First-principles data

When the neutral zirconium vacancy (14-fold site) in Zr$_6$FeSi$_2$ in P31m, trigonal (27-atom simulation cell) is calculated with DFT-r2SCAN, the greatest distance moved by any host atom is 0.301 angstrom.
When a neutral tin self-interstitial in MgFeSn$_2$O$_6$ in R3, rhombohedral (40-atom simulation cell) is calculated with DFT-r2SCAN, the greatest distance moved by any host atom is 1.460 angstrom.
We ran DFT-r2SCAN on a neutral lithium-on-silicon antisite defect in NaLiSiH$_6$ in P312, trigonal (72-atom simulation cell) and found that its greatest distance moved by any host atom is 0.868 angstrom.
We ran DFT-r2SCAN on a neutral platinum self-interstitial in La$_2$ScPt$_3$Si$_4$ in P$\bar{4}$m2, tetragonal (30-atom simulation cell) and found that its greatest distance moved by any host atom is 1.204 angstrom.
When neutral boron in an interstitial position in Ta$_2$WSe$_4$Te$_2$ in P3m1, trigonal (36-atom simulation cell) is calculated with r2SCAN+rVV10, the greatest distance moved by any host atom is 0.255 angstrom.
We ran DFT-r2SCAN on a neutral aluminum self-interstitial in In$_2$GaAl$_3$Sb$_6$ in P$\bar{4}$m2, tetragonal (24-atom simulation cell) and found that its greatest distance moved by any host atom is 2.549 angstrom.
We ran DFT-HSE06 on a neutral Ti interstitial in In2TiO5 in Cmcm (32-atom cell) and found that its greatest distance moved by any host atom is 1.317 angstrom.
We ran DFT-PBEsol on the neutral oxygen vacancy (next to 1 Mo) in MoO$_3$ in Pnna, orthorhombic (32-atom simulation cell) and found that its greatest distance moved by any host atom is 0.775 angstrom.
When a neutral H interstitial in Ba2YAg3Bi4 in P-4m2 (30-atom cell) is calculated with DFT-r2SCAN, the greatest distance moved by any host atom is 0.430 angstrom.
We ran DFT-r2SCAN on the neutral tungsten vacancy in Nb$_5$W$_2$ in I4/mmm, tetragonal (35-atom simulation cell) and found that its greatest distance moved by any host atom is 0.075 angstrom.
We ran DFT-r2SCAN on neutral nitrogen in an interstitial position in MgIn$_5$Se$_8$ in I$\bar{4}$m2, tetragonal (28-atom simulation cell) and found that its greatest distance moved by any host atom is 1.606 angstrom.
We ran DFT-r2SCAN on neutral oxygen in an interstitial position in BeH$_2$ in I$\bar{4}$2d, tetragonal (48-atom simulation cell) and found that its greatest distance moved by any host atom is 1.078 angstrom.
We ran DFT-r2SCAN on neutral hydrogen in an interstitial position in Ca$_2$RhPd in Fm$\bar{3}$m, cubic (32-atom simulation cell) and found that its greatest distance moved by any host atom is 0.103 angstrom.
We ran DFT-r2SCAN on the neutral oxygen vacancy (site 5 of 10) in HfWO$_5$ in Pm, monoclinic (28-atom simulation cell) and found that its greatest distance moved by any host atom is 1.073 angstrom.
We ran DFT-HSE06 on a neutral strontium self-interstitial in SrCrF$_4$ in I4/mcm, tetragonal (24-atom simulation cell) and found that its greatest distance moved by any host atom is 2.839 angstrom.
When neutral lithium in an interstitial position in HfSeH$_2$ in R$\bar{3}$m, rhombohedral (32-atom simulation cell) is calculated with r2SCAN+D3(BJ), the greatest distance moved by any host atom is 0.046 angstrom.
When neutral oxygen in an interstitial position in L12 CrPd$_3$ in Pm$\bar{3}$m, cubic (32-atom simulation cell) is calculated with DFT-r2SCAN, the greatest distance moved by any host atom is 0.228 angstrom.
When a neutral tin-on-lead antisite defect (site 1 of 4) in Pb$_5$Sn$_3$S$_8$ in Pmm2, orthorhombic (32-atom simulation cell) is calculated with DFT-r2SCAN (remark: doubtful: the cells may differ in a second way, such as a distortion that only some of them made, so their differences needn't come from the stated change), the greatest distance moved by any host atom is 0.252 angstrom.
When neutral nitrogen in an interstitial position in Ca$_2$IrPt$_3$Si$_4$ in P$\bar{4}$m2, tetragonal (30-atom simulation cell) is calculated with DFT-r2SCAN, the greatest distance moved by any host atom is 0.203 angstrom.
We ran DFT-r2SCAN on neutral hydrogen in an interstitial position in Hf$_6$FeNi in C2/m, monoclinic (32-atom simulation cell) and found that its greatest distance moved by any host atom is 0.026 angstrom.
When neutral hydrogen in an interstitial position in Sr$_2$Pd$_6$BSi in C2/m, monoclinic (30-atom simulation cell) is calculated with DFT-r2SCAN, the greatest distance moved by any host atom is 0.050 angstrom.
When neutral hydrogen in an interstitial position in Mg$_{14}$GaSn in Amm2, orthorhombic (32-atom simulation cell) is calculated with DFT-r2SCAN, the greatest distance moved by any host atom is 0.200 angstrom.
When a neutral platinum self-interstitial in Sn$_2$Pt$_3$S$_3$Se$_7$ in P3m1, trigonal (45-atom simulation cell) is calculated with r2SCAN+rVV10 (remark: doubtful: the cells may differ in a second way, such as a distortion that only some of them made, so their differences needn't come from the stated change), the greatest distance moved by any host atom is 1.932 angstrom.
We ran DFT-r2SCAN on neutral oxygen in an interstitial position in Ba$_3$CaTe$_4$ in Cmmm, orthorhombic (32-atom simulation cell) and found that its greatest distance moved by any host atom is 0.512 angstrom.
We ran DFT-r2SCAN on neutral copper in an interstitial position in BaRuSbO$_6$ in P312, trigonal (27-atom simulation cell) and found that its greatest distance moved by any host atom is 0.205 angstrom.
We ran DFT-r2SCAN on a neutral Te interstitial in Y8Te in P-62m (27-atom cell) and found that its greatest distance moved by any host atom is 0.386 angstrom.
When neutral oxygen in an interstitial position in MnSb$_4$Se$_7$ in C2/m, monoclinic (36-atom simulation cell) is calculated with DFT-r2SCAN (remark: not the ground state), the greatest distance moved by any host atom is 1.351 angstrom.
When neutral hydrogen in an interstitial position in YPt$_2$Cu in P4/mmm, tetragonal (32-atom simulation cell) is calculated with DFT-r2SCAN, the greatest distance moved by any host atom is 0.150 angstrom.
We ran DFT-r2SCAN on a neutral Sb interstitial in B4P3Sb in Amm2 (64-atom cell) (remark: doubtful: a label or description may not fit the structure that was computed) and found that its greatest distance moved by any host atom is 2.644 angstrom.
When neutral hydrogen in an interstitial position in Pb$_2$Cd$_2$SnSe$_5$ in C2/m, monoclinic (30-atom simulation cell) is calculated with DFT-r2SCAN, the greatest distance moved by any host atom is 0.352 angstrom.
We ran DFT-r2SCAN on a neutral In interstitial in InGa3As2Sb2 in Pmm2 (32-atom cell) and found that its greatest distance moved by any host atom is 0.307 angstrom.
When neutral argon in an interstitial position in ScIrBi in F$\bar{4}$3m, cubic (24-atom simulation cell) is calculated with DFT-r2SCAN, the greatest distance moved by any host atom is 0.158 angstrom.